Simulation summary

- NiPdP [P$\bar{6}$2m], on the lattice of PdNiAs: PBEsol+DMFT largest lasting moment of a d shell in the paramagnet 0.072 μB, largest instantaneous moment of a d shell 1.010 μB, mass enhancement of the quasiparticles 1.221
- Al$_{3}$NiIrRu [P3m1]: PBEsol+DMFT largest lasting moment of a d shell in the paramagnet 0.087 μB, largest instantaneous moment of a d shell 1.346 μB, mass enhancement of the quasiparticles 1.151
- WC-type NbN [P-6m2], -3% uniaxial strain along [11-20]: PBEsol+DMFT largest lasting moment of a d shell in the paramagnet 0.047 μB, largest instantaneous moment of a d shell 1.567 μB, mass enhancement of the quasiparticles 1.064
- NiSrSeO$_{6}$ [P312]: PBEsol+DMFT largest lasting moment of a d shell in the paramagnet 0.000 μB, largest instantaneous moment of a d shell 1.177 μB
- AlNb$_{4}$SiC$_{2}$ [P$\bar{6}$m2]: PBEsol+DMFT largest lasting moment of a d shell in the paramagnet 0.063 μB, largest instantaneous moment of a d shell 1.695 μB, mass enhancement of the quasiparticles 1.066
- AuCo$_{3}$Ca$_{2}$ [R$\bar{3}$m]: PBEsol+DMFT largest lasting moment of a d shell in the paramagnet 0.952 μB, largest instantaneous moment of a d shell 1.594 μB, mass enhancement of the quasiparticles 3.376
- ZnIrTiY [F$\bar{4}$3m], on the lattice of YScIrZn: PBEsol+DMFT largest lasting moment of a d shell in the paramagnet 0.327 μB, largest instantaneous moment of a d shell 1.686 μB, mass enhancement of the quasiparticles 1.229
- CuTa$_{5}$ [Cmmm]: PBEsol+DMFT largest lasting moment of a d shell in the paramagnet 0.004 μB, largest instantaneous moment of a d shell 0.493 μB, mass enhancement of the quasiparticles 1.001
- SnRhZrLi [F$\bar{4}$3m]: PBEsol+DMFT largest lasting moment of a d shell in the paramagnet 0.000 μB, largest instantaneous moment of a d shell 1.187 μB
- PdPtTa$_{2}$ [Cmmm], +1% biaxial strain in the (001) plane: PBEsol+DMFT largest lasting moment of a d shell in the paramagnet 0.017 μB, largest instantaneous moment of a d shell 0.825 μB, mass enhancement of the quasiparticles 1.008
- Sn$_{2}$TiS$_{3}$Se$_{3}$ [R3]: PBEsol+DMFT largest lasting moment of a d shell in the paramagnet 0.042 μB, largest instantaneous moment of a d shell 1.426 μB
- Ru$_{2}$HfP$_{2}$ [I4/mmm]: PBEsol+DMFT largest lasting moment of a d shell in the paramagnet 0.078 μB, largest instantaneous moment of a d shell 1.426 μB, mass enhancement of the quasiparticles 1.059